AgPd5Sc4 (P4/mmm, tetragonal)
functional: PET-OMat-S (machine-learned potential)
bulk modulus: 111 GPa